First-principles data

3C-GaP, Ti substitutional on Ga, charge -1, spin 1, about Td symmetry, nucleus: Ti with 4 P at 2.45 Å, part of the defect and with the most spin | DD-PBE0 on HSE06 geometries | net spin on the atom (in its Voronoi cell) 1.529 electrons
HfO2 (Pca21), Y on Hf's site, charge 0, spin 1/2, about C1 symmetry, nucleus: Y with 7 O at 2.15 to 2.43 Å, part of the defect, 4.67 Å from the atom with the most spin | hybrid DFT (HSE06) (remark: a lower, rearranged state exists; the defect's images may have set the spin's place; the electron may be partly the host's own) | net spin on the atom (in its Voronoi cell) 0.004 electrons | net p spin on the atom (in its PAW sphere) 0.006 electrons | net d spin on the atom (in its PAW sphere) 0.001 electrons | net f spin on the atom (in its PAW sphere) 0.002 electrons
HfZrO4 (Pc), Cr on Hf's site, polar orthorhombic phase, Hf and Zr in alternate (001) planes, charge +1, spin 1/2, about C1 symmetry, nucleus: Cr with 6 O at 1.61 to 2.13 Å, part of the defect and with the most spin | DD-PBE0 on HSE06 geometries (remark: may be spin-contaminated) | net spin on the atom (in its Voronoi cell) 1.170 electrons
zinc-blende GaAs, Na substitutional on Ga, charge -1, spin 1/2, about C3v symmetry, nucleus: Ga with 4 As at 2.44 to 2.46 Å, 2.44 Å from the atom with the most spin, mean of 3 alike | DD-PBE0 on HSE06 geometries | net spin on the atom (in its Voronoi cell) 0.003 electrons
hexagonal La2O3 (P-3m1, no. 164), Ge-O pair (Ge_La–O_i), charge +2, spin 1/2, about C1 symmetry, nucleus: La with 7 O at 2.34 to 2.81 Å, 4.78 Å from the atom with the most spin | r2SCAN on HSE06 geometries | net spin on the atom (in its Voronoi cell) 0.002 electrons
4H-SiC, Al-Mg pair (Al_Si–Mg_Si), 4H polytype, charge -1, spin 1, on the hexagonal site of Si and the quasi-cubic site of Si, about Cs symmetry, nucleus: Si with 4 C at 1.85 to 1.89 Å, 3.84 Å from the atom with the most spin, mean of 2 alike | DD-PBE0 on HSE06 geometries | net spin on the atom (in its Voronoi cell) 0.005 electrons
diamond cubic Si, Se-Se pair (Se_Si–Se_Si), charge +1, spin 1/2, about D3d symmetry, nucleus: Si with 4 Si at 2.35 to 2.36 Å, 5.86 Å from the atom with the most spin, mean of 12 alike | hybrid DFT (HSE06) (remark: probably depends on the cell's size; sensitive to the k-mesh) | net spin on the atom (in its Voronoi cell) 0.006 electrons | net s spin on the atom (in its PAW sphere) 0.001 electrons | net p spin on the atom (in its PAW sphere) 0.001 electrons
wurtzite AlN, O-Ti pair (O_N–Ti_Al), charge 0, spin 1, about Cs symmetry, nucleus: Al with 4 N at 1.84 to 1.91 Å, 3.15 Å from the atom with the most spin, mean of 2 alike | PBEsol on HSE06 geometries | net spin on the atom (in its Voronoi cell) 0.008 electrons
cubic Y2O3, F-Hf pair (F_O–Hf_Y), charge -1, spin 1/2, on the Y site with 6 O at a mean 2.28 Å, about C1 symmetry, nucleus: Y with 6 O at 2.23 to 2.36 Å, 3.76 Å from the atom with the most spin | DD-PBE0 on HSE06 geometries | net spin on the atom (in its Voronoi cell) 0.117 electrons
monoclinic ZrO2 (P21/c, no. 14), Cr substitutional on Zr, charge 0, spin 1, about C1 symmetry, nucleus: Cr with 6 O at 1.79 to 2.33 Å, part of the defect and with the most spin | r2SCAN on HSE06 geometries | net spin on the atom (in its Voronoi cell) 2.017 electrons
zinc-blende InP (F-43m), O on P's site next to Si on In's site, charge +1, spin 1/2, about Cs symmetry, nucleus: In with 3 P at 2.54 to 2.56 Å, with the most spin, mean of 2 alike | r2SCAN on HSE06 geometries (remark: this charge is never the stable one) | net spin on the atom (in its Voronoi cell) 0.209 electrons
monoclinic Ga2O3, Li-Ti pair (Li_Ga–Ti_Ga), charge +1, spin 1, on the Ga site with 4 O at a mean 1.84 Å and the Ga site with 6 O at a mean 2.00 Å, about C1 symmetry, nucleus: Ti with 6 O at 1.75 to 2.21 Å, part of the defect, 4.55 Å from the atom with the most spin | PBEsol on HSE06 geometries | net spin on the atom (in its Voronoi cell) 0.000 electrons